Calculated properties

Formula & Symmetry & Case & Method & Remark & Result \\
\hline
Ag3SbO4 & P-43n & -2% uniaxial strain along [110] & HSE12 & doubtful & calculated minimum direct band gap 1.301 eV \\
Pd$_{3}$Zn$_{2}$Al & Cmmm & - & PBEsol & without LO-TO splitting & top zone-centre optical mode 296 cm⁻¹ \\
Rb2GeF2Cl4 & I4/mmm & - & r2SCAN & doubtful & direction-averaged hole mass m$_{h}$ (harmonic mean) 1.443 mₑ \\
InBPSb & R3m & uniaxial strain ∥ [0001]: -1% & vdW-DF3-opt1 & - & ΔE vs. the undeformed cell 1.172 meV atom⁻¹; uniaxial stress (tension positive) -1.666 GPa \\
Ti$_{4}$SbN$_{2}$S & P-6m2 & - & PBEsol & without LO-TO splitting & top zone-centre optical mode 585 cm⁻¹ \\
ScY$_{2}$Ga$_{2}$N$_{5}$ & R3m & - & mBEEF & - & calculated minimum direct band gap 1.857 eV \\
CsRb$_{7}$Te$_{4}$ & Pm & - & PBEsol & - & heat of formation -1.0 eV per atom \\
NbP2 & C2/m & +3.6% uniaxial strain along [010] & r²SCAN+rVV10 & - & atomic volume 16 A^3/atom \\
Y$_{4}$Lu$_{2}$WO$_{12}$ & P-1 & - & PET-OMAD-S (machine-learned potential) & - & isotropic aggregate V$_{S}$ 3.092 km/s; Debye temperature derived from elastic moduli 434.8 K \\
Na$_{3}$AuO & Pm-3m & - & MACE-MPA-0 (machine-learned potential) & without LO-TO splitting & top zone-centre optical mode 297 cm⁻¹ \\
BaIn$_{2}$Te$_{3}$Se & C2 & - & HSE06 & - & maximum zone-centre phonon frequency ω$_{max}$ of the modelled cell 213.1 cm⁻¹; alloy formation enthalpy from the I422 parent compounds BaIn$_{2}$Te$_{4}$ and BaIn$_{2}$Se$_{4}$ 10.36 meV atom⁻¹ \\
LaSc$_{2}$O$_{4}$I & P4/mmm & - & r²SCAN-L & - & calculated minimum direct band gap 1.944 eV \\